DFT results

Q: What does r²SCAN+rVV10 with HSE06 band edges give for a vanadium substitutional on Ge in cristobalite-like GeSe₂ (I4̄2d, #122) (in the growth that favours it most, with chemical potentials relative to the elements of -2.57 eV for V and -0.89 eV for Ge) (remark: not checked against measurements)?
A: The formation energy E_f of the defect with charge +1 for a Fermi level at the top of the valence band is 0.43 eV, the formation energy E_f of the defect with charge 0 for a Fermi level at the top of the valence band is 0.85 eV, the formation energy E_f of the defect with charge -1 for a Fermi level at the top of the valence band is 2.19 eV, the formation energy E_f of the defect with charge -2 for a Fermi level at the top of the valence band is 4.53 eV, the formation energy E_f of the defect with charge -3 for a Fermi level at the top of the valence band is 6.67 eV and the defect formation enthalpy with the Fermi energy at midgap is 0.85 eV.

Q: What does r²SCAN+rVV10 give for wurtzite Al₀.₆₇Sc₀.₃₃N with Be on 12.5% of the cation sites and compensating vacancies on 4.17% of the N sites (stress-free, one quasi-random Al26Sc16Be6N46 cell)?
A: The Q_Bader(Al), mean is 2.49 e, the Q_Bader(Sc), mean is 1.88 e, the Q_Bader(Be), mean is 1.72 e and the Q_Bader(N), mean is -2.29 e.